DFT results

Within LDA, monoclinic HfO2, space group P21/c, with Si on 6.25% and Ce on 6.25% of cation sites (stress-free, Hf28Si2Ce2O64 SQS supercell, one configuration) (remark: not checked against measurements) is found to have a shortest axis of the pseudocubic unit cell of 5.068 Å, a b_pc (a_pc ≤ b_pc ≤ c_pc) of 5.089 Å and a max(a_pc, b_pc, c_pc) of 5.296 Å.